* MnMoVGe (space group F-43m, No. 216): MACE-MPA-0 (machine-learned potential) (remark: not the ground state) lowest optical phonon at the zone centre (negative if imaginary) 162.0 cm⁻¹
* CaFr₄P₂ (space group R-3m, No. 166): PET-MAD-S 1.6 (machine-learned potential) lowest optical phonon at the zone centre (negative if imaginary) 30.64 cm⁻¹